First-principles data

single interstitial Rh atom in a-MgSiO3, defect charge +3, E_F at mid-gap, mean over cells (lowest-energy site in each); HSE06 on r2SCAN geometries (remark: not checked against measurements; a learned potential made the glass); solution energy (against a free Rh atom): -0.41 eV
titanium monosilicide (TiSi) (space group #62), Zn-on-Ti substitution (ZnTi), Δμ_i ≤ 0 and vacancy E_f ≥ 0 as the only bounds on the rich limits, no limits from other compounds; PBEsol on r2SCAN geometries (remark: not checked against measurements); solution energy (Ti-rich, Zn from bulk Zn): 3.22 eV; solution energy (Si-rich, Zn from bulk Zn): 1.51 eV
interstitial Ti atom in Si-rich hydrogenated amorphous silicon nitride (a-SiN:H) containing 13 at.% H, defect charge +3, E_F at mid-gap, mean over cells (lowest-energy site in each); DD-PBE0 on r2SCAN geometries (remark: not checked against measurements; the glass is a bond-switching model; the guest binds to a flaw of the glass in some cells); solution energy (against a free Ti atom): -1.00 eV
dititanium nitride (Ti2N) (space group #136), Nb at an interstitial site (Nb(i)); PBEsol on r2SCAN geometries (remark: not checked against measurements; it pushes an atom of Ti off its site); solution energy (against bulk Nb): 5.35 eV
single interstitial Ni atom in a-Ni50Ta50, geometry-optimized from the largest cavities, site average; PBEsol on r2SCAN geometries (remark: not checked against measurements; a learned potential made the glass); solution energy (against bulk Ni): -0.12 eV
LaAlO3 glass, one He atom, most stable site in a single supercell, center 2.38 Å from the nearest unperturbed host atom, shortest guest–host distance d(He–O) = 2.55 Å; PBE0-D3(BJ) on r2SCAN+rVV10 geometries (remark: not checked against measurements; a learned potential made the glass); solution energy (from the free gas, negative if bound): 0.17 eV
regular-density glassy SiO2 (structure created by bond switching), one Cl2 molecule, most stable site in a single supercell, center 3.1 Å from the nearest unperturbed host atom, shortest guest–host distance d(Cl–O) = 3.15 Å; rev-vdW-DF2 on r2SCAN+rVV10 geometries (remark: not checked against measurements; the glass is a bond-switching model); solution energy (from the free gas, negative if bound): -0.43 eV
tungsten mononitride (WN) (space group #221), Ca-on-W substitution (CaW); optB86b-vdW on r2SCAN geometries (remark: not checked against measurements); solution energy (against bulk Ca and bulk W): 2.39 eV
single interstitial Ag atom in a-GeSe, defect charge +1, E_F at mid-gap, mean over cells (lowest-energy site in each); DD-PBE0 on r2SCAN geometries (remark: not checked against measurements; a learned potential made the glass); solution energy (against a free Ag atom): -2.34 eV
aluminum (Al) (space group #225), Br at an interstitial site (Br(i)), lowest-energy site, Br coordinated by 4 Al, Br from HBr with H2 released; r2SCAN+rVV10 on rescaled r2SCAN geometries (remark: not checked against measurements; the small cell strains the interstitial, raising its energy); solution energy (without zero-point energy): 5.24 eV; solution energy (with zero-point energy from r2SCAN): 5.25 eV
Rh-atom interstitial in amorphous SiCN:H film material with hydrogen concentration of 21 at.%, defect charge +1, E_F at mid-gap, mean over cells (lowest-energy site in each); DFT (r2SCAN) (remark: not checked against measurements; the glass is a bond-switching model; the guest binds to a flaw of the glass in some cells; the glass settled further in some cells); solution energy (against bulk Rh): 0.34 eV; solution energy (against a free Rh atom): -5.06 eV
niobium disilicide (NbSi2) (space group #180), Cu-on-Si substitution (CuSi), Δμ_i ≤ 0 and vacancy E_f ≥ 0 as the only bounds on the rich limits, no limits from other compounds; optB86b-vdW on r2SCAN geometries (remark: not checked against measurements); solution energy (Nb-rich, Cu from bulk Cu): 0.31 eV; solution energy (Si-rich, Cu from bulk Cu): 1.11 eV
ScAl (space group #221), Sb-on-Sc substitution (SbSc); PBEsol on r2SCAN geometries (remark: not checked against measurements; may not be converged with the cell's size); solution energy (against bulk Sb and bulk Sc): 1.73 eV
niobium trialuminide (NbAl3) (space group #139), W-on-Al substitution (WAl), most favorable crystallographically distinct site; DFT (r2SCAN) (remark: not checked against measurements); solution energy (against bulk W and bulk Al): 2.36 eV
NbC (space group Fm-3m), interstitial Cr; PBEsol on r2SCAN geometries (remark: not checked against measurements; the ideal crystal is unstable in this method); solution energy (against bulk Cr): 5.89 eV
single interstitial Rh atom in a-MgAl2O4, defect charge -1, E_F at mid-gap, mean over cells (lowest-energy site in each); r2SCAN+rVV10 on r2SCAN geometries (remark: not checked against measurements; a learned potential made the glass); solution energy (against bulk Rh): 4.01 eV; solution energy (against a free Rh atom): -1.78 eV